{"formula": "As on Ga's site in free-standing monolayer GaSe", "xc": "rev-vdW-DF2", "remark": "a lower bound, as the guest's own compounds aren't counted; not checked against measurements", "uncharged-defect formation energy (Ga-rich, μ_As from solid As) [eV]": 2.20, "uncharged-defect formation energy (Se-rich, μ_As from solid As) [eV]": 1.15}
{"formula": "monoclinic zirconia", "case": "F–Nb complex (F(O)–Nb(Zr)), charge 0, spin 1, on the O site with 3 Zr at a mean 2.09 Å, about C1 symmetry, nucleus: Zr with 7 O at 2.06 to 2.27 Å, 3.38 Å from the atom with the most spin", "xc": "PBEsol on HSE06 geometries", "remark": "hardly checked against measurements for such a metal; the isotropic part is numerically unsure by about 3 MHz; the isotropic part lacks core polarization", "a_iso(⁹¹Zr) [MHz]": -5.05}
{"formula": "reaction chd* → cyclo[CH2CHCHCHCHCH]* + H* on Mo(110) precovered with 2.3 acac per nm²", "case": "1.75 nm² cell, acac: acetylacetonate, chd: 1,3-cyclohexadiene", "xc": "harmonic transition-state theory on rev-vdW-DF2", "remark": "this method missed its lab check on clean surfaces' barriers; the layer has a lower arrangement that the search missed; may be too fast, as any rise to the separated fragments isn't counted", "log₁₀ of the forward rate constant kf (s⁻¹) at 200 °C": 11.7, "log₁₀ of the forward rate constant kf (s⁻¹) at 300 °C": 11.9, "log₁₀ of the forward rate constant kf (s⁻¹) at 400 °C": 12.1}
{"formula": "gaseous GaMe(SH)", "case": "name: methyl(sulfanyl)gallium", "xc": "binary-encounter-Bethe (BEB) theory on Hartree-Fock orbitals with an ωB97M-V threshold", "remark": "this method missed its lab check", "peak electron-impact TICS [Å²]": 10.3}
{"formula": "layer of atomic O on the N-terminated ε-TaN(10-11) surface", "case": "O coverage of 4.8 atoms/nm²", "xc": "rev-vdW-DF2", "remark": "this method missed its lab check on pure metals", "average O adsorption energy referenced to gaseous H₂O less H₂, negative if exothermic [eV]": -1.97}
{"formula": "one Cr adatom at the A step of Ru(0001), the step with a square microfacet", "xc": "transition-state theory on r2SCAN+rVV10 with PBEsol's prefactor", "remark": "this method missed its lab check on barriers; functionals disagree on its spin; the slab's magnetism may be an artefact; only a scale, as the barrier is under 3 kT", "terrace hopping rate per path at 400 °C [s⁻¹]": 5.4e+11}
{"formula": "monoclinic hafnium oxide", "case": "W–H complex (W(Hf)–Hᵢ), M_tot = 2 μ_B at q = -1, M_tot = 1 μ_B at q = -2, metastable state at q = -2", "xc": "HISS", "remark": "such values missed their lab check", "Franck–Condon relaxation energy in charge state -1 after a vertical transition from charge state -2 [eV]": 1.33, "Huang–Rhys factor for lattice relaxation after the charge-state change -2 → -1, evaluated in charge state -1": 44, "effective mode energy in charge state -1, one-dimensional -1/-2 configuration coordinate [meV]": 26, "effective mode energy in charge state -2, one-dimensional -1/-2 configuration coordinate [meV]": 24}
{"formula": "a-In-Ga-O (cation ratio In:Ga = 2:1)", "case": "In atom (bonded to 6 O; 3.74 Å from the defect) at interstitial H (charge -1; as H on metal; nearest metals Ga at 1.7 Å, In at 1.9 Å, Ga at 3.0 Å, In at 3.2 Å and In at 3.4 Å)", "xc": "r²SCAN", "remark": "not checked against measurements; a learned potential made the glass; the structure isn't a minimum in HSE06; usually not the lowest form at this charge; without the cell's charged background, about 0.2 eV higher per unit of positive charge; with the core hole its sign may differ", "In 1s binding energy shift without final-state effects, relative to the In average in the defect-free film [eV]": -0.03, "initial-state indium 1s core-electron binding energy minus that of the same atom without the defect [eV]": -0.18}
{"formula": "amorphous InGaZnO_x (In/Ga/Zn molar ratio 2/1/1)", "case": "In atom (bonded to 5 O; to 6 O without the defect; 3.70 Å from the defect) at an O vacancy holding two H (charge +2; as one H on metal and a hydroxyl; the missing O was bonded to 1 In, 2 Ga and 1 Zn; nearest metals Ga at 1.7 Å, Zn at 2.0 Å, In at 2.2 Å, Ga at 2.9 Å and In at 3.8 Å)", "xc": "r²SCAN", "remark": "not checked against measurements; a learned potential made the glass; without the cell's charged background, about 0.2 eV higher per unit of positive charge; with the core hole its sign may differ", "In 1s binding energy shift without final-state effects, relative to the In average in the defect-free film [eV]": 0.35, "initial-state indium 1s core-electron binding energy minus that of the same atom without the defect [eV]": 0.18}
{"formula": "Ir(111) with no preadsorbed species", "case": "band of the symmetric Ir-Al stretch of Al bonded to two C and three Ir (one mode per cell) at the reacting site before the step Cl* + AlMe2* → AlMe2Cl (earlier: AlMe2Cl monomer dissociates at its bond to Cl), lateral cell size 1.0 nm²", "xc": "rev-vdW-DF2", "remark": "not checked against measurements", "absolute IR intensity A per cell (E-field perpendicular to the surface) [km/mol]": 4.5}
{"formula": "O-decorated Σ5 (210)[001] symmetric tilt GB in face-centred cubic Al", "case": "interstitial, 2.8 solute atoms/nm²", "xc": "LAK + Landauer transport", "remark": "the same calculation in r2SCAN missed its lab check on pure metals' clean boundaries; may not be converged", "solute-induced increase in specific grain boundary resistance [fΩ m²]": 0.157, "specific resistance [fΩ m²]": 0.607, "mean electron reflection probability [%]": 45.7, "areal Landauer conductance [×10¹⁵ S/m²]": 0.7522}
{"formula": "diamond cubic Si", "sg": "Fd-3m", "case": "Au on Si's site next to interstitial Fe, charge 0, spin 3/2, about Cs symmetry, nucleus: Si with 4 Si at 2.34 to 2.40 Å and 1 Fe at 2.61 Å, 2.61 Å from the atom with the most spin", "xc": "PBEsol on HSE06 geometries", "remark": "another electronic state than HSE06's; not a gapped ground state in this method", "integrated spin magnetization in the atom's Voronoi volume [electrons]": 0.052}
{"formula": "gas-phase dissociative ionization e⁻ + IrCp(NCMe) → IrCp + MeCN⁺ + 2 e⁻", "case": "NCMe: acetonitrile", "xc": "ωB97M-V//ωB97X-D3(BJ)", "remark": "not checked against measurements", "thermochemical threshold at 0 K [eV]": 14.78}
{"formula": "tetragonal CuAl₂ (copper dialuminide)", "sg": "I4/mcm, No. 140", "case": "C_i-F_i defect pair, θ-phase supercell with 96 lattice sites", "xc": "RPBE on rescaled r2SCAN geometries", "remark": "not checked against measurements; the interaction reaches far, so further shells and periodic images may matter", "Eb of the most stable configuration found (Eb > 0 for attraction) [eV]": 0.210}
{"formula": "the reactant complex of the gas-phase addition MoO2Cl2 + HCOOH → MoO(HCOO)(OH)Cl2", "case": "singlet", "xc": "PW6B95-D3(BJ)//ωB97X-D3(BJ)", "remark": "not checked against measurements", "enthalpy relative to the separated reactants at 298 K [kJ mol⁻¹]": -44.1}
{"formula": "a-Ga-Zn-O (cation ratio Ga:Zn = 5:1)", "case": "O atom (bonded to 2 Ga and 1 Zn; to 2 Ga and 2 Zn without the defect; 3.10 Å from the defect) at an O vacancy (charge +2; the missing O was bonded to 2 Ga and 1 Zn; nearest metals Ga at 2.0 Å, Ga at 2.1 Å, Zn at 2.5 Å, Ga at 3.6 Å and Zn at 3.7 Å)", "xc": "HSE06 on r2SCAN geometries", "remark": "such values missed their lab check; a learned potential made the glass", "¹⁷O C_Q [MHz]": 4.64}